DFT results

gas-phase reaction AlF3(OH2) → AlF3 + H2O by CCSD(T)//PBE0-D3(BJ) => BDE_298 121.7 kJ/mol
breaking of the Si–C bond in Si(OH)3-CH(SiH3)2 (model cluster for SiC or SiCO) by aqueous HF, 3 further explicit waters, etchant at 1 mol/L, associative path by ωB97M-V/SMD//B3LYP-D4 (remark: this method missed its lab check) => Gibbs free energy barrier at 25 °C (largest rise from the reactants or any preceding minimum) 134.8 kJ/mol, decadic logarithm of the Eyring–Polanyi rate per bond in s⁻¹ at 25 °C with etchant at 1 mol dm⁻³ -10.8, common logarithm of the per-bond second-order rate constant k2 in L mol⁻¹ s⁻¹ (Eyring theory, 25 °C, infinite dilution) -10.8
Mo(110) (clean surface), ordered monolayer of the thiol C4H10S (R-SH → RS* + ½ H2, R = butyl), 3.58 molecules per nm², 1 per cell by rev-vdW-DF2 (remark: this kind of calculation missed its lab check; such tilts were far too large) => angle between the chain axis and the surface normal 63 deg
bare monoclinic HfO2(-111), C atom (in C2H6N; bonded to 3 H and N; C-N 1.48 Å) of the adsorbed product of the step SiMe3(NMe2) → SiMe3* + NMe2*, coverage 0.76 per nm² by HSE06 ΔSCF on r2SCAN+rVV10 geometries (remark: its lab check passed, but had no case like this; the product may have lower forms) => C 1s core-level binding energy (CLBE, from the surface's pre-adsorption vacuum level, aligned to one measured peak) 290.76 eV
amorphous phase of Si4O5N2, one NO molecule by transition-state theory on PBE0-D3(BJ) on r2SCAN+rVV10 geometries (remark: not checked against measurements; a learned potential made the glass; the search can miss sites where the gas takes an electron or reacts; uncertain by an order of magnitude or more; a real film may be far more permeable) => log10 of the permeation coefficient in mol/(m·s·Pa) (low-pressure limit, 25 °C, median of 5 cells) -41.3, log10 of the permeation coefficient in mol/(m·s·Pa) (low-pressure limit, 200 °C, median of 5 cells) -31.8, log10 of the permeation coefficient in mol/(m·s·Pa) (low-pressure limit, 400 °C, median of 5 cells) -26.9, log10 of the permeation coefficient in mol/(m·s·Pa) (low-pressure limit, 900 °C, median of 5 cells) -21.8
amorphous InGaZnO4 cooled from the melt at 270 K/ps, In atom (bonded to 6 O; 3.64 Å from the defect) at interstitial H (charge -1; as H on metal; nearest metals In at 1.8 Å, In at 1.9 Å, In at 2.6 Å, Zn at 3.2 Å and In at 3.6 Å) by HSE06 on r2SCAN geometries (remark: such values missed their lab check, which had only other elements; a learned potential made the glass; usually not the lowest form at this charge) => ¹¹⁵In NQCC (C_Q) -126 MHz
amorphous SiO2 with 1.4 free OH per nm², recoil ejection of H from the surface, kick along the outward normal to the H atom, which has 1 H-O bond to the surface and is outermost, 1.45 nm² cell at 0 K by DFT (r2SCAN) (remark: not checked against measurements; a learned potential made the glass) => unrelaxed removal energy of neutral H (all atoms fixed) 5.36 eV
non-crystalline Ga-Zn oxide of metal composition Ga:Zn = 5:1, O atom (neighbours Ga at 1.90 Å (which has 4 O), Ga at 1.90 Å (5 O), Ga at 2.12 Å (5 O), Zn at 2.14 Å (4 O); 3.09 Å from the defect) at an O vacancy (charge +2; the missing O was bonded to 3 Ga and 1 Zn; nearest metals Ga at 2.1 Å, Ga at 2.3 Å, Ga at 2.8 Å, Zn at 2.9 Å and Ga at 3.1 Å) by LAK on r2SCAN geometries (remark: such values missed their lab check; a learned potential made the glass; includes a lasting rearrangement of the glass) => C_Q(¹⁷O) 3.54 MHz, electric-field-gradient (EFG) asymmetry η 0.55
Rh(hfac)(CO)2* → Rh(CO)2* + hfac* on the Rh(211) surface, hfac: hexafluoroacetylacetonate by harmonic transition-state theory on r2SCAN+rVV10//rev-vdW-DF2 (remark: the same calculation in rev-vdW-DF2 missed its lab check on barriers; DFT didn't follow the whole path; the slab's lower magnetic state isn't used) => log₁₀ of the forward rate constant kf (s⁻¹) at 200 °C 7.1, log₁₀ of the forward rate constant kf (s⁻¹) at 300 °C 8.1, log₁₀ of the forward rate constant kf (s⁻¹) at 400 °C 8.8, log10 of the backward rate constant in site⁻¹ s⁻¹ at 300 °C and unit coverages 3.8, log10 of the reactive sticking coefficient at 300 °C 0.0
(21-34)-twin boundary in A3-structured Re by DFT (r2SCAN) => r_max of interstitial sites (site centre to nearest nucleus) 2.19 Å
yttrium aluminum garnet (Y3Al5O12), In_Al, on the 16a site with 6 O neighbours at a mean 1.92 Å by hybrid DFT (HSE06) (remark: this charge state isn't settled) => shortest In–O separation, defect charge +1 2.10 Å, magnitude of the In displacement from its lattice site for defect charge +1 0.04 Å, shortest In–O separation, defect charge 0 2.11 Å, magnitude of the In displacement from its lattice site for defect charge 0 0.00 Å
subsurface O migration toward the (111) surface of Ir, the most weakly bound atom of an adsorbed layer of 10.3 O atoms/nm² (6 per cell), with the others left on the surface, from its most stable site 2.15 to 4.3 Å deep to that up to 2.15 Å deep by BEEF-vdW on rescaled rev-vdW-DF2 geometries (remark: not checked against measurements) => overall electronic energy barrier (w/o ZPVE) 1.87 eV
gaseous AlF2Cl⁻, doublet, anion of: chlorodifluoroaluminium by ωB97X-D3(BJ) => harmonic frequency 1 of 6 (lowest to highest) 165 cm^-1, harmonic frequency 2 of 6 (lowest to highest) 203 cm^-1, harmonic frequency 3 of 6 (lowest to highest) 279 cm^-1, harmonic frequency 4 of 6 (lowest to highest) 413 cm^-1, harmonic frequency 5 of 6 (lowest to highest) 678 cm^-1, harmonic frequency 6 of 6 (lowest to highest) 755 cm^-1
single Rh atom on a freestanding hexagonal-phase SiO2 bilayer, pristine, at its deepest site by r2SCAN+rVV10 => normal distance to the central plane of the 2D layer 0.00 Å, Bader charge of Rh 0.06 e, atomic moment of rhodium by Hirshfeld analysis 1.01 Bohr magnetons, N↑ − N↓ 1 Bohr magnetons, minimum Rh–O distance 2.44 Å, minimum Rh–Si distance 3.01 Å
the reaction Mo(NH)I* → Mo(NH)* + I* on Mo/N-terminated β-Mo2N(001) by r2SCAN+rVV10//rev-vdW-DF2 (remark: this method puts whole depositions too far uphill; the program warned about an electronic state) => ΔE of reaction with adsorbates at infinite separation 0.36 eV
elementary step Al(CH3CH(CH2)CH3)Br2* ⟶ AlBr2* + CH3CH(CH2)CH3* on Al/Sc-terminated Al3Sc(111) by harmonic transition-state theory on r2SCAN+rVV10//rev-vdW-DF2 (remark: the same calculation in rev-vdW-DF2 missed its lab check on barriers) => log₁₀ of the forward rate constant kf (s⁻¹) at 200 °C 0.9, log₁₀ of the forward rate constant kf (s⁻¹) at 300 °C 2.9, log₁₀ of the forward rate constant kf (s⁻¹) at 400 °C 4.2, log10 of the backward rate constant in site⁻¹ s⁻¹ at 300 °C and unit coverages 5.8, log10 of the reactive sticking coefficient at 300 °C 0.0